Compound & Space group & System & Method & Remark & Result \\
\hline
ZnLiNaSe2 & P3m1, #156 & - & SCAN+rVV10 & - & harmonic mean of the directional hole effective masses 0.552 m0 \\
Ge5SSe3Te & R3m & -0.5% biaxial strain in the (0001) plane & HSE06 & - & calculated direct gap E_g,dir 0.848 eV; ΔE vs. the undeformed cell 0.354 meV atom⁻¹; mean in-plane stress (negative in compression) -0.484 GPa \\
Rh7In & Fm-3m & - & PET-OMat-S (machine-learned potential) & - & speed of sound (longitudinal, polycrystalline) 5.603 km s⁻¹; polycrystalline transverse sound velocity 3.089 km s⁻¹; Debye temperature from elastic constants 418.4 K \\
Ir3SrB2 & P6/mmm, #191 & - & PET-OMat-S (machine-learned potential) & - & isotropic shear modulus μ (Hill approximation) 126.7 GPa; E_Hill 317.5 GPa; elastic stiffness coefficient c11 382.7 GPa; elastic stiffness coefficient c12 137.4 GPa; elastic stiffness coefficient c13 111.5 GPa; elastic stiffness coefficient c33 441.5 GPa \\
Cd4MgSe2Te3 & R3m, #160 & - & r2SCAN & - & atomic volume 32.3 Å³ per atom \\
AgLa3Mg2 & P4/mmm, #123 & - & optB88-vdW & - & E_f -0.17 eV/atom \\
Ga3GeSe2 & Immm, #71 & - & PET-OMAD-S (machine-learned potential) & - & lowest optical phonon frequency at Γ (imaginary shown as negative) 23.93 cm⁻¹ \\
WCs3O3F3 & R3, #146 & - & r2SCAN & - & theoretical density 5.279 g cm⁻³; average distance from each atom to its closest neighbor 2.242 angstrom; a-axis lattice constant 6.748 angstrom; c 16.45 angstrom; average of the 6 shortest interatomic distances from the Cs site 3.063 angstrom \\
In2Al3As2Sb3 & R3m & -1.5% biaxial strain in the (0001) plane & HSE06 & - & lattice strain Δd/d_0 of the (0001) planes 0.819 % \\
Pt2SnS4Se2 & P3m1, #156 & uniaxial strain ∥ [1-100]: +3% & LDA & - & calculated band gap 0.15 eV \\
TaTiWMo & F-43m & - & PET-OMAD-S (machine-learned potential) & - & speed of sound (longitudinal, polycrystalline) 4.316 km s⁻¹; polycrystalline transverse sound velocity 1.699 km s⁻¹; Debye temperature from elastic constants 227.7 K \\
HfGeSe4 & I41/a, #88 & - & r2SCAN & without LO-TO splitting & highest Γ-point phonon frequency 253 cm⁻¹ \\
Hf3ZrGe4Sb4 & I4mm & at 1 GPa & HISS & - & calculated band gap 0.00 eV \\
HfNa2I6 & R-3, #148 & - & evGW0@r2SCAN & - & calculated direct gap E_g,dir 4.344 eV \\
GaAlIn2Se4 & C2, #5 & - & HSE06 & - & calculated band gap 0.93 eV \\
Zn2SiS4 & Fd-3m, #227 & - & r2SCAN & - & theoretical density 3.821 g cm⁻³; average distance from each atom to its closest neighbor 2.262 angstrom; a-axis lattice constant 9.993 angstrom; average nearest-neighbor distance around Zn (CN = 6) 2.496 angstrom \\
SrMgC4 & Cmmm & - & r2SCAN & - & lowest optical phonon frequency at Γ (imaginary shown as negative) -164.1 cm⁻¹; ⟨ε_∞⟩ 3.427; n_∞ (orientational average) 1.851 \\
CrCu5 & P4/mmm & - & PBEsol & not the ground state; doubtful & E_f 0.12 eV/atom \\
In2ScYN4 & R-3m, #166 & - & r2SCAN & - & atomic volume 12.8 Å³ per atom \\
TlNiCoMn & F-43m, #216 & - & r2SCAN & without LO-TO splitting & highest Γ-point phonon frequency 222 cm⁻¹ \\
ZnRh2B2 & I4/mmm, #139 & - & vdW-DF-C09 & - & atomic volume 10.8 Å³ per atom \\
Be2Cd3Se5 & R3m & - & HSE06 & - & E_f -0.71 eV/atom \\
InNbTa2 & P4/mmm, #123 & - & PBEsol & doubtful & mean carrier speed at the Fermi energy 3.441 10⁵ m/s; c-axis unscreened plasma energy 3.165 eV; ρ × λ parallel to the c axis 21.88 10⁻¹⁶ Ω m² \\
Ag2GeSTe2 & Cmc21, #36 & - & r2SCAN & - & E_f -0.13 eV/atom \\
wurtzite CdS & P63mc, #186 & uniaxial strain ∥ [1-100]: -1% & PBEsol & - & ΔE vs. the undeformed cell 0.445 meV atom⁻¹; uniaxial stress σ (positive in tension) -0.487 GPa \\
AgLaMg4 & P4/mmm, #123 & - & r2SCAN-L & - & E_f -0.10 eV/atom \\
NaLiSn2I6 & R3 & - & PBEsol & - & E_f -0.96 eV/atom \\
ScHf3N4 & Pm-3m & - & HSE06 & - & density of states N(E) averaged over approximately E_F ± 0.2 eV 0.198 states/eV per atom \\
Li2Rb2SiO4 & C2/m, #12 & - & PBEsol & - & harmonic mean of the directional hole effective masses 1.940 m0; isotropic shear modulus μ (Hill approximation) 37.16 GPa; E_Hill 95.59 GPa; Poisson's ratio from the Hill-averaged bulk and shear moduli 0.286; speed of sound (longitudinal, polycrystalline) 5.304 km s⁻¹ \\
N2S3O & Cc & at 2 GPa & MACE-MPA-0+D3(BJ) (machine-learned potential) & doubtful: it relaxed to a cell whose proportions differ from the given one's by over 8% & atomic volume 16.8 Å³ per atom \\
CuSrGe3 & I4mm, #107 & - & r2SCAN & - & electrical resistivity at 300 K 16.2 μΩ·cm \\
Ti4ZnCoN2 & Amm2 & - & HISS & - & atomic volume 11.7 Å³ per atom \\